DFT results

| crystal | case | method | remark | result |
|---|---|---|---|---|
| H-transfer step from adsorbed CH3CC to the Mo(110) surface, CH3CC* → CH2CC* + H* | - | r2SCAN+rVV10//rev-vdW-DF2 | not checked against measurements | reaction energy at infinite separation of the adsorbed species 0.13 eV |
| aqueous oxidation of the Si-H bond of Si(SiH3)(NH2)(OH)-H (a cluster model of silicon with nitrogen) by HO2⁻ | with 3 extra water molecules treated explicitly, 1 mol L⁻¹ etchant, oxidation via a multistep mechanism | LC-ωPBE-D3(BJ)/SMD//B3LYP-D4 | this method missed its lab check | complexation free energy at 25 °C (reactant complex minus separated reactants) -0.2 kJ mol⁻¹; Gibbs free energy of the first transition state (Si-O bond formation) relative to the separated reactants at 25 °C 25.0 kJ mol⁻¹; Gibbs energy of the addition intermediate at 25 °C measured from the isolated reactants 8.3 kJ mol⁻¹; free energy of the second transition state (H–O bond forming, Si–H and O–O bonds breaking, hydrogen transfer) with respect to the isolated reactants at 25 °C 74.1 kJ mol⁻¹; Gibbs free energy of the product complex relative to the separated reactants at 25 °C -444.6 kJ mol⁻¹ |